Zr3NiPt2ZnAl2 (Amm2); r2SCAN (remark: metallic, and in good metals electrons carry most of the heat); K/μ: 3.08; compressional wave velocity: 4.99 km s⁻¹; sound velocity v_T (shear mode): 2.37 km s⁻¹; mean sound speed: 2.67 km s⁻¹; θ_D: 309 K; theoretical minimum κ_L: 0.82 W/m-K
Ba3(BO3)2 (C2/m); r2SCAN; electric field gradient V_zz at B: 2.64 ×10²¹ V/m²; quadrupole asymmetry parameter for boron: 0.11; B NQCC (absolute value): 2.59 MHz; highest-frequency B NQR line: 1.30 MHz
Ti-Co-Cu compound Ti6CoCu (I4/mmm); r2SCAN (remark: metallic, and in good metals electrons carry most of the heat); K/μ: 2.17; compressional wave velocity: 6.13 km s⁻¹; sound velocity v_T (shear mode): 3.28 km s⁻¹; mean sound speed: 3.66 km s⁻¹; θ_D: 437 K; theoretical minimum κ_L: 1.1 W/m-K
francium molybdenum fluoride Fr2MoF5 (P4/mmm); r2SCAN+U; ⟨μ_spin(Mo)⟩ including induced moments: 3 μ_B
Ca8Fe3N8 (C2/m); r2SCAN; logarithmic volume derivative of the magnetic moment: 0.24; B: 81.7 GPa
gallium protactinium vanadium oxide GaPaV2O8 (Cmmm); r2SCAN; shortest V–O distance: 1.85 Å; shortest Ga–O distance: 1.98 Å; shortest Pa–O distance: 2.08 Å
YbCmS3 (Cmcm); r2SCAN; DOS(E_F): 0.43 per eV per atom
Ni2Ti3V(PO4)6 (P1); r2SCAN+U; E_hull: 19 meV per atom; mass density: 3.38 g cm⁻³
Ba-Cu-Ga compound BaCu5Ga2 (Immm); r2SCAN; electric field gradient V_zz at Ba: -5.21 ×10²¹ V/m²; quadrupole asymmetry parameter for barium: 0.73; Ba NQCC (absolute value): 29.7 MHz; highest-frequency Ba NQR line: 16.1 MHz; electric field gradient V_zz at Ga: -6.69 ×10²¹ V/m²; quadrupole asymmetry parameter for gallium: 0.27
Hg-Sn-Bi compound HgSn2Bi2 (I4/mmm); r2SCAN+rVV10; shortest Sn–Bi distance: 3.07 Å; shortest Hg–Bi distance: 3.93 Å
Y2CoRu3Si4 (P-4m2); r2SCAN; reflectivity for light of wavelength 450 nm: 42 %; reflectivity for light of wavelength 550 nm: 46 %; reflectivity for light of wavelength 633 nm: 47 %; reflectivity for light of wavelength 650 nm: 47 %
magnesium manganese iodide MgMnI4 (C2/m); r2SCAN+U+rVV10; effective electron mass in the b direction: 0.49 m₀